[DFT-PBEsol] BeCd2ZnSe4 (space group Pmm2): E_f = -0.60 eV/atom
[DFT-PBEsol] Ca2TiRuO6 (space group P4/mmm): E_f = -2.52 eV/atom
[DFT-PBE] WReO6 (space group P4/mmm) (remark: doubtful): E_f = -1.86 eV/atom
[MACE-MPA-0 (machine-learned potential)] CsInS2 (space group I4/mcm): E_f = -0.91 eV/atom